Task: estimate the r²SCAN result for one additional N atom incorporated in an amorphous Ru₅₀Ta₅₀ matrix (in one cell, at the highest saddle of the easiest endless path, with nearby atoms Ta 1.97, Ta 2.00, Ta 2.04, Ru 2.19 Å away, without zero-point energy) (remark: not checked against measurements; for H in metallic glasses such barriers are mostly above the measured ones; a learned potential made the glass).
Answer: activation energy for permeation per atom relative to N₂ gas -0.39 eV and Ea for diffusion 1.65 eV

Q: What does PBEsol on rescaled r2SCAN geometries give for one additional B atom incorporated in an amorphous MoN matrix (in one cell, at the highest saddle of the easiest endless path, with nearby atoms N 1.43, N 1.45, Mo 2.09, Mo 2.31, Mo 2.40, Mo 2.45, Mo 2.61 Å away, without zero-point energy) (remark: not checked against measurements; the chain of hops may not join up in DFT; for H in metallic glasses such barriers are mostly above the measured ones; a learned potential made the glass)?
A: The activation energy of permeation (per atom, from α-rhombohedral B) is 1.85 eV and the Ea for diffusion is 3.21 eV.

Q: What does r²SCAN give for one additional H atom incorporated in an amorphous Ti₃₅Al₁₅N₅₀ matrix (in one cell, at the highest saddle of the easiest endless path, with nearby atoms Ti 1.69, Al 1.88, N 2.06 Å away, without zero-point energy) (remark: not checked against measurements; one hop may have a higher saddle; for H in metallic glasses such barriers are mostly above the measured ones; a learned potential made the glass)?
A: The activation energy for permeation per atom relative to H₂ gas is 1.34 eV and the Ea for diffusion is 2.16 eV.

Task: estimate the RPBE on rescaled r2SCAN geometries result for an extra C atom in amorphous Ru50Ta50 (in one cell, at the highest saddle of the easiest endless path, with nearby atoms Ta 2.07, Ta 2.12, Ta 2.17, Ta 2.19, Ru 2.20 Å away, without zero-point energy) (remark: not checked against measurements; for H in metallic glasses such barriers are mostly above the measured ones; a learned potential made the glass).
Answer: activation energy of permeation (per atom, from diamond) 0.74 eV and Ea for diffusion 1.48 eV